compound & symmetry & system & theory & remark & result \\
\hline
α-Al$_{2}$O$_{3}$ & R$\bar{3}$c, no. 167 & (V$_{\mathrm{O}}$–Y$_{\mathrm{Al}}$) defect complex, net spin moment: 1 μB for charge +3, 0 μB for charge +2 & DFT (r2SCAN) & one charge would lose its carrier to a band & mass-weighted displacement ΔQ between the charge states (+3/+2) 1.40 amu^½ Å; largest displacement of an atom between the charge states (+3/+2) 0.12 Å \\
monoclinic Ga$_{2}$O$_{3}$ & - & (V$_{\mathrm{O}}$–N$_{\mathrm{O}}$) defect complex, first O site 3-coordinate by Ga, mean 1.91 Å, second O site 4-coordinate by Ga, mean 2.01 Å, spin-only moments 1 μB (charge 0) and 0 μB (charge -1), charge -1 in a higher-lying local minimum & DFT (r2SCAN) & one charge is never the lowest (negative U) & mass-weighted displacement ΔQ between the charge states (0/-1) 3.48 amu^½ Å; largest displacement of an atom between the charge states (0/-1) 0.32 Å \\
4H-CSi & - & (H$_{\mathrm{i}}$–Si$_{\mathrm{C}}$) defect complex, at a hexagonal (h) C lattice site, total spin moment 1 μB in the 0 charge state and 0 μB in the -1 charge state, a metastable rather than ground state in the -1 charge state & hybrid DFT (HSE06) & one charge is never the lowest (negative U) & mass-weighted displacement ΔQ between the charge states (0/-1) 1.18 amu^½ Å; largest displacement of an atom between the charge states (0/-1) 0.46 Å \\
GaInO$_{4}$Zn & P2/m, no. 10 & (F$_{\mathrm{i}}$–Al$_{\mathrm{Ga}}$) defect complex, ordered cation arrangement, net magnetization 3 μB (q = +2), 2 μB (q = +1) & DD-r²SCAN & the same atoms are lower as another defect & mass-weighted displacement ΔQ between the charge states (+2/+1) 3.80 amu^½ Å; largest displacement of an atom between the charge states (+2/+1) 0.29 Å \\
polar orthorhombic HfO$_{2}$ & Pca2$_{1}$, no. 29 & N$_{\mathrm{O}}$ defect, on O bonded to 4 Hf at 2.18 Å on average, magnetization 0 μB per cell at charge +5 and 1 μB per cell at charge +4, not the lowest-energy form at charge +5 & DFT (r2SCAN) & it has rearranged away from the named sites; one charge is never the lowest (negative U); an unsure charge correction; one charge would lose its carrier to a band; a lower structure may be missing & mass-weighted displacement ΔQ between the charge states (+5/+4) 2.92 amu^½ Å; largest displacement of an atom between the charge states (+5/+4) 0.17 Å \\
missing oxygen atom near the interface of o-HfO$_{2}$(100) on a-Al$_{2}$O$_{3}$ & - & a-Al$_{2}$O$_{3}$ side, 1.9 Å from interface 2, site with 3 Al nearest neighbors & hybrid DFT (HSE06) & one site in one model; not converged with the cell's size; a lower structure may be missing; this method missed its lab check; includes rebonding & mass-weighted displacement ΔQ between the charge states (+2/0) 17.8 amu^½ Å \\
A-type La$_{2}$O$_{3}$ & - & Hf$_{\mathrm{La}}$ defect, net magnetization 1 μB (q = 0), 0 μB (q = -1), metastable geometry for q = 0 & hybrid DFT (HSE06) & one charge is never the lowest (negative U) & mass-weighted displacement ΔQ between the charge states (0/-1) 2.60 amu^½ Å; largest displacement of an atom between the charge states (0/-1) 0.09 Å \\
zinc-blende AsGa & F$\bar{4}$3m, no. 216 & (V$_{\mathrm{As}}$–B$_{\mathrm{Ga}}$) defect complex, net spin moment: 0 μB for charge +3, 1 μB for charge +2 & HISS & one charge is never the lowest (negative U) & mass-weighted displacement ΔQ between the charge states (+3/+2) 4.43 amu^½ Å; largest displacement of an atom between the charge states (+3/+2) 0.33 Å \\
MgO & Fm$\bar{3}$m, no. 225 & V$_{\mathrm{Mg}}$ defect, net spin moment: 3 μB for charge +1, 2 μB for charge 0 & DFT (r2SCAN) & one charge would lose its carrier to a band; depends on the cell's size & mass-weighted displacement ΔQ between the charge states (+1/0) 0.32 amu^½ Å; largest displacement of an atom between the charge states (+1/0) 0.02 Å \\
oxygen vacancy close to the interface between SiO$_{2}$ and the polar faces of 4H-SiC (model 3) & - & 5.3 Å into a-SiO$_{2}$ from interface 1, SiO$_{2}$/4H-SiC(0001) (Si face), 2 Si neighbors & hybrid DFT (HSE06) & one site in one model; a metastable level; not converged with the cell's size; this method missed its lab check; includes rebonding & mass-weighted displacement ΔQ between the charge states (+2/+1) 10.6 amu^½ Å \\
diamond cubic Si & Fd-3m & As on Si's site next to Sb on Si's site, net spin 1 μB at charge +1 and 0 μB at charge 0 & DFT (r2SCAN) & it has rearranged away from the named sites; the pair isn't bound at some charges & mass-weighted displacement ΔQ between the charge states (+1/0) 8.89 amu^½ Å; largest displacement of an atom between the charge states (+1/0) 0.90 Å \\
beta-N$_{4}$Si$_{3}$ & - & (Hf$_{\mathrm{Si}}$–Ge$_{\mathrm{Si}}$) defect complex, net magnetization 1 μB (q = -1), 0 μB (q = -2), metastable geometry for q = -2 & DD-r²SCAN & one charge is never the lowest (negative U) & mass-weighted displacement ΔQ between the charge states (-1/-2) 2.17 amu^½ Å; largest displacement of an atom between the charge states (-1/-2) 0.22 Å \\